Simulation summary

AuLa$_2$N (space group Cmcm, #63) / r2SCAN / ΔE$_f$: -1.14 eV atom⁻¹
Rb2PbCuF6 (space group I4/m) / r2SCAN / ΔE$_f$: -2.51 eV atom⁻¹
K2GaB5O10·4H2O (space group C2221) / r2SCAN / ΔE$_f$: -1.92 eV atom⁻¹
SnCe$_3$Cs$_3$S$_8$ (space group R$\bar{3}$m, #166) / r2SCAN+rVV10 / ΔE$_f$: -1.78 eV atom⁻¹
RhAg$_4$F$_7$ (space group C2/m, #12) / r2SCAN / ΔE$_f$: -1.35 eV atom⁻¹
Tl$_2$Rb$_2$Te$_2$Se (space group C2/m, #12) / r2SCAN+rVV10 / ΔE$_f$: -0.73 eV atom⁻¹
Sr$_6$As$_2$PN (space group P2$_1$/c, #14) / r2SCAN+rVV10 / ΔE$_f$: -1.19 eV atom⁻¹
TlZnPO4 (space group P21) / r2SCAN / ΔE$_f$: -2.00 eV atom⁻¹